DFT results

We ran hybrid DFT (HSE06) on Ba3ZnON2 (P4/mmm, #123) and found that its calculated smallest direct band-gap energy E_g,dir is 1.25 eV.